Computed values

Task: estimate the r2SCAN+rVV10 result for a substrate-free Hf₀.₅Zr₀.₅O₂ film with a thickness of 8 cation layers, cut parallel to the (011) plane of the polar Pca21 crystal (polar axis c, Hf and Zr in alternate planes, at +1.5% biaxial strain, bare, faces named by its polarization as cut) (remark: not checked against measurements).
Answer: tension-positive in-plane stress of the strain-matched bulk in the direction of the 5.33 Å cell edge 5.83 GPa, in-plane σ_bulk perpendicular to the 5.33 Å cell edge at the same strain (σ > 0 in tension) 4.96 GPa and magnitude of the in-plane shear stress along the 5.33 Å cell edge in the bulk crystal at the same strain 0.04 GPa